Q: What does DFT-LDA give for Ca4AgTiN2 [Amm2]?
A: The magnetic moment is 0.36 Bohr magnetons per atom.

Task: estimate the r²SCAN result for MoNi3 [R-3m] (in the unit cell of MoPd3) (remark: doubtful: two programs disagree under PBEsol).
Answer: magnetic moment 0.55 Bohr magnetons per atom

Q: What does r²SCAN give for MnZn12 [Im-3] (in the unit cell of MnAl12)?
A: The magnetic moment is 0.28 Bohr magnetons per atom.

Task: estimate the GGA-PBEsol result for SrMnHgGa2 [P4/mmm].
Answer: magnetic moment 0.14 Bohr magnetons per atom

Q: What does DFT-LDA give for CsCl-type iron monoaluminide (uniaxial [110] strain of +2%)?
A: The magnetic moment is 0.33 Bohr magnetons per atom.

Task: estimate the MS-B86bl result for CoPt2Ni6 [C2/m].
Answer: magnetic moment 0.79 Bohr magnetons per atom

Task: estimate the r²SCAN result for CuAl2-type iron digermanide ([100] axis strained by +3%, remaining dimensions unchanged).
Answer: magnetic moment 0.61 Bohr magnetons per atom

Q: What does GGA-PBEsol give for Ti3Cu4 [I4/mmm] (-1.2% biaxial strain in the (001) plane)?
A: The magnetic moment is 0.05 Bohr magnetons per atom.

Task: estimate the HSE result for RhCoPtAl [Pmmm] (spin spiral, turn angle 120°).
Answer: magnetic moment 0.00 Bohr magnetons per atom

Q: What does HSE give for SbFeO3 [Pnma] (remark: not the ground state)?
A: The magnetic moment is 1.00 Bohr magnetons per atom.

Task: estimate the PBEsol+SOC result for WMn4Al [F-43m] (remark: doubtful).
Answer: magnetic moment 0.21 Bohr magnetons per atom

Q: What does GGA-PBEsol give for hexagonal gadolinium sesquioxide [P-3m1] (biaxial ε_∥ = +1%, (10-10) plane)?
A: The magnetic moment is 2.80 Bohr magnetons per atom.

Task: estimate the r²SCAN result for LaNiAs [P6_3/mmc] (in the unit cell of LaNiSb).
Answer: magnetic moment 0.00 Bohr magnetons per atom

Q: What does GGA-PBEsol give for Fe2InSi [P4/mmm] (magnetic ordering: ferromagnetic)?
A: The magnetic moment is 0.35 Bohr magnetons per atom.

Task: estimate the HSE12s result for FeCo3Si2 [C2/m] (at 5 GPa).
Answer: magnetic moment 1.17 Bohr magnetons per atom

Task: estimate the HSE result for GdBi2O4Cl [P4/mmm] (biaxial ε_∥ = -2%, (001) plane).
Answer: magnetic moment 0.88 Bohr magnetons per atom